Within r2SCAN+D4, YTiSi (P4/nmm, No. 129) (spin polarization neglected) is found to have a formation energy of -0.7 eV/atom.
Within PBE+U, Fe2O3 (iron(III) oxide) (C2/m, No. 12) is found to have a formation energy of -1.6 eV/atom. When Fe2O3 (α, R-3c) is measured, the formation enthalpy is -824.2 kJ/mol (298 K).
Within r2SCAN+rVV10, GaZrSe3 (P3m1, No. 156) is found to have a formation energy of -1.2 eV/atom.
Within r2SCAN+U+rVV10, VTcBr2Cl4 (C2/m, No. 12) is found to have a formation energy of -1.1 eV/atom.
RaBaI3 (Cmc2_1, No. 36) was studied in r2SCAN+rVV10, where its formation energy equals -1.9 eV/atom.
CuNiPtS3 (P-4m2) was studied in DFT-r2SCAN, where its formation energy equals -0.4 eV/atom.
GdHfB8 (Cmmm, No. 65) was studied in DFT-r2SCAN, where its formation energy equals -0.5 eV/atom.
ordered Ba0.5Ca0.5MnAs2 (Pmn2_1, No. 31) was studied in DFT-r2SCAN, where its formation energy equals -0.9 eV/atom.